Simulation summary

compound & theory & median energy of the optical transitions [eV] \\
\hline
chalcopyrite copper thiogallate & r2SCANh & 6.658 \\